Computed values

r²SCAN shifted to the HSE06 gap predicts that PbLu2S4 (space group Pnma) has an onset of direct absorption at 1 per μm of 3.41 eV, a calculated onset above band gap of 0.56 eV, an onset of direct absorption at 10 per μm of 3.72 eV, a direct absorption at 589 nm of 0.00 per μm and an efficiency of an ideal solar cell 0.5 μm thick by direct absorption of 1.6 %. r²SCAN+U shifted to the HSE06 gap gives SmMnTeO6 (space group Cc) (remark: 4f levels left out) an onset of direct absorption at 1 per μm of 3.03 eV, a calculated onset above band gap of 0.14 eV, an onset of direct absorption at 10 per μm of 3.18 eV, a direct absorption at 589 nm of 0.00 per μm and an efficiency of an ideal solar cell 0.5 μm thick by direct absorption of 2.6 %. r²SCAN shifted to the HSE06 gap predicts that Ba3Y2O5Cl2 (space group I4/mmm) has an onset of direct absorption at 1 per μm of 5.97 eV, a calculated onset above band gap of 0.79 eV, an onset of direct absorption at 10 per μm of 6.39 eV, a direct absorption at 589 nm of 0.00 per μm and an efficiency of an ideal solar cell 0.5 μm thick by direct absorption of 0.0 %. r²SCAN shifted to the HSE06 gap gives Zn2(SeO4)(TeO3) (space group P21) an onset of direct absorption at 1 per μm of 5.41 eV, a calculated onset above band gap of 0.14 eV, an onset of direct absorption at 10 per μm of 5.58 eV, a direct absorption at 589 nm of 0.00 per μm and an efficiency of an ideal solar cell 0.5 μm thick by direct absorption of 0.0 %. r²SCAN+rVV10 shifted to the HSE06 gap predicts that Fr4ICl3 (space group Cmmm) has an onset of direct absorption at 1 per μm of 4.95 eV, a calculated onset above band gap of 0.18 eV, an onset of direct absorption at 10 per μm of 5.82 eV, a direct absorption at 589 nm of 0.00 per μm and an efficiency of an ideal solar cell 0.5 μm thick by direct absorption of 0.0 %. r²SCAN+rVV10 shifted to the HSE06 gap predicts that C13H10N2O4 (space group P21) has an onset of direct absorption at 1 per μm of 4.06 eV, a calculated onset above band gap of 0.88 eV, an onset of direct absorption at 10 per μm of 4.10 eV, a direct absorption at 589 nm of 0.00 per μm and an efficiency of an ideal solar cell 0.5 μm thick by direct absorption of 0.1 %. r²SCAN shifted to the HSE06 gap gives In3TaO7 (space group P-1) an onset of direct absorption at 1 per μm of 3.49 eV, a calculated onset above band gap of 0.39 eV, an onset of direct absorption at 10 per μm of 4.48 eV, a direct absorption at 589 nm of 0.00 per μm and an efficiency of an ideal solar cell 0.5 μm thick by direct absorption of 1.5 %. r²SCAN+rVV10 shifted to the HSE06 gap gives K3Tm2BiTe6 (space group C2/m) (remark: 4f levels left out) an onset of direct absorption at 1 per μm of 2.99 eV, a calculated onset above band gap of 0.25 eV, an onset of direct absorption at 10 per μm of 3.01 eV, a direct absorption at 589 nm of 0.00 per μm and an efficiency of an ideal solar cell 0.5 μm thick by direct absorption of 4.3 %. r²SCAN+U shifted to the HSE06 gap predicts that Na2CdMnCl6 (space group R3) has an onset of direct absorption at 1 per μm of 4.87 eV, a calculated onset above band gap of 0.64 eV, an onset of direct absorption at 10 per μm of 5.19 eV, a direct absorption at 589 nm of 0.00 per μm and an efficiency of an ideal solar cell 0.5 μm thick by direct absorption of 0.0 %. r²SCAN shifted to the HSE06 gap predicts that Y2Cu2O5 (space group C2/m) has an onset of direct absorption at 1 per μm of 3.46 eV, a calculated onset above band gap of 0.34 eV, an onset of direct absorption at 10 per μm of 3.48 eV, a direct absorption at 589 nm of 0.00 per μm and an efficiency of an ideal solar cell 0.5 μm thick by direct absorption of 1.3 %. r²SCAN+rVV10 shifted to the HSE06 gap gives Ag(C2H6N2S)(CN) (space group P-1) an onset of direct absorption at 1 per μm of 4.36 eV, a calculated onset above band gap of 0.12 eV, an onset of direct absorption at 10 per μm of 4.70 eV, a direct absorption at 589 nm of 0.00 per μm and an efficiency of an ideal solar cell 0.5 μm thick by direct absorption of 0.0 %. r²SCAN shifted to the HSE06 gap predicts that K2Ca2Si2O7 (space group P-31m) has an onset of direct absorption at 1 per μm of 7.13 eV, a calculated onset above band gap of 0.52 eV, an onset of direct absorption at 10 per μm of 7.75 eV, a direct absorption at 589 nm of 0.00 per μm and an efficiency of an ideal solar cell 0.5 μm thick by direct absorption of 0.0 %. r²SCAN+U shifted to the HSE06 gap gives bonshtedtite (Na3Fe(CO3)(PO4)) an onset of direct absorption at 1 per μm of 5.70 eV, a calculated onset above band gap of 1.67 eV, an onset of direct absorption at 10 per μm of 6.10 eV, a direct absorption at 589 nm of 0.00 per μm and an efficiency of an ideal solar cell 0.5 μm thick by direct absorption of 0.0 %. r²SCAN shifted to the HSE06 gap + spin-orbit coupling gives Pb2MgBr6 (space group C2/m) an onset of direct absorption at 1 per μm of 3.37 eV, a calculated onset above band gap of 0.12 eV, an onset of direct absorption at 10 per μm of 3.76 eV, a direct absorption at 589 nm of 0.00 per μm and an efficiency of an ideal solar cell 0.5 μm thick by direct absorption of 1.7 %. r²SCAN shifted to the HSE06 gap gives Zn3(AsO4)2 (space group P21/c) an onset of direct absorption at 1 per μm of 5.10 eV, a calculated onset above band gap of 0.72 eV, an onset of direct absorption at 10 per μm of 5.74 eV, a direct absorption at 589 nm of 0.00 per μm and an efficiency of an ideal solar cell 0.5 μm thick by direct absorption of 0.0 %. r²SCAN shifted to the HSE06 gap predicts that Ba4Hf3O10 (space group I4/mmm) has an onset of direct absorption at 1 per μm of 5.39 eV, a calculated onset above band gap of 0.20 eV, an onset of direct absorption at 10 per μm of 6.06 eV, a direct absorption at 589 nm of 0.00 per μm and an efficiency of an ideal solar cell 0.5 μm thick by direct absorption of 0.0 %. r²SCAN+rVV10 shifted to the HSE06 gap predicts that C15H13NO (space group Cc) has an onset of direct absorption at 1 per μm of 3.94 eV, a calculated onset above band gap of 0.31 eV, an onset of direct absorption at 10 per μm of 3.98 eV, a direct absorption at 589 nm of 0.00 per μm and an efficiency of an ideal solar cell 0.5 μm thick by direct absorption of 0.0 %. r²SCAN shifted to the HSE06 gap predicts that Na2Cr2SiS6 (space group C2/m) has an onset of direct absorption at 1 per μm of 2.98 eV, a calculated onset above band gap of 0.20 eV, an onset of direct absorption at 10 per μm of 3.02 eV, a direct absorption at 589 nm of 0.00 per μm and an efficiency of an ideal solar cell 0.5 μm thick by direct absorption of 4.5 %. r²SCAN+U shifted to the HSE06 gap predicts that FeBPO4(OH)2 (space group P3221) has an onset of direct absorption at 1 per μm of 4.23 eV, a calculated onset above band gap of 0.25 eV, an onset of direct absorption at 10 per μm of 7.26 eV, a direct absorption at 589 nm of 0.00 per μm and an efficiency of an ideal solar cell 0.5 μm thick by direct absorption of 0.0 %. r²SCAN shifted to the HSE06 gap gives LiTlTcF6 (space group P-31c) an onset of direct absorption at 1 per μm of 4.26 eV, a calculated onset above band gap of 0.00 eV, an onset of direct absorption at 10 per μm of 5.68 eV, a direct absorption at 589 nm of 0.00 per μm and an efficiency of an ideal solar cell 0.5 μm thick by direct absorption of 0.0 %. r²SCAN+U shifted to the HSE06 gap predicts that ZnFe(CO3)2 (space group P-1) has an onset of direct absorption at 1 per μm of 4.61 eV, a calculated onset above band gap of 0.65 eV, an onset of direct absorption at 10 per μm of 6.24 eV, a direct absorption at 589 nm of 0.00 per μm and an efficiency of an ideal solar cell 0.5 μm thick by direct absorption of 0.0 %. r²SCAN shifted to the HSE06 gap gives Ba4GaSbO8 (space group Cmmm) an onset of direct absorption at 1 per μm of 4.60 eV, a calculated onset above band gap of 0.26 eV, an onset of direct absorption at 10 per μm of 5.36 eV, a direct absorption at 589 nm of 0.00 per μm and an efficiency of an ideal solar cell 0.5 μm thick by direct absorption of 0.0 %. r²SCAN+rVV10 shifted to the HSE06 gap predicts that C13H20Cl2N2Ru (space group Cc) has an onset of direct absorption at 1 per μm of 4.66 eV, a calculated onset above band gap of 0.67 eV, an onset of direct absorption at 10 per μm of 5.56 eV, a direct absorption at 589 nm of 0.00 per μm and an efficiency of an ideal solar cell 0.5 μm thick by direct absorption of 0.0 %. r²SCAN shifted to the HSE06 gap predicts that SmScGe2O7 (space group C2) (remark: 4f levels left out) has an onset of direct absorption at 1 per μm of 5.86 eV, a calculated onset above band gap of 0.08 eV, an onset of direct absorption at 10 per μm of 6.73 eV, a direct absorption at 589 nm of 0.00 per μm and an efficiency of an ideal solar cell 0.5 μm thick by direct absorption of 0.0 %.